Calculated properties

Calculations on TaMnPd6 (space group P4/mmm) with DFT-PBEsol (remark: without LO-TO splitting) yield a highest phonon wavenumber at q = 0 (without LO–TO splitting) of 218 cm^-1.